First-principles data

Calculations on LuMn3B2 in P6/mmm with GGA-PBEsol yield an average phonon-limited current spin polarization of 7 %, a maximum current spin polarization in any direction (electron–phonon scattering only) of 45 %, a magnitude of the mean spin polarization P of the phonon-limited conductivity of 7 % and a phonon-limited resistivity along the most conductive direction at 300 K of 18.82 micro-ohm cm.

Calculations on Lu2NiSn6 in Cmmm with r²SCAN+rVV10 yield a density of 9.00 g cm⁻³, an energy relative to competing phases of -14 meV atom⁻¹, a cohesive energy E_c of 4.32 eV/atom and a N(E_F) of 0.30 per eV per atom.

Calculations on LiScB2C2 in Cmc21 with r²SCAN yield a density of 3.22 g cm⁻³, an energy relative to competing phases of 86 meV atom⁻¹, a cohesive energy E_c of 6.03 eV/atom and a N(E_F) of 0.15 per eV per atom.

With HSE, we obtain for LuIn4P5S20 in C2 a calculated E_gap of 3.3 eV.

Calculations on NaLiBa2Bi2 in P-6m2 with HSE yield a calculated E_gap of 0.8 eV.

Calculations on CsInO in R3m with r²SCAN+rVV10 yield a density of 6.01 g cm⁻³, an energy relative to competing phases of 195 meV atom⁻¹ and a cohesive energy E_c of 3.21 eV/atom.

Calculations on Au2BrCl in Pmma (temperature: 300, carriers: holes, doping: 19) with strained cells' stresses (r²SCAN+rVV10) yield a P-wave modulus (AMSET input) of 29 GPa.

With r²SCAN, we obtain for Sr2Zn2As3 in C2/m a heat of formation of -1.0 eV/atom.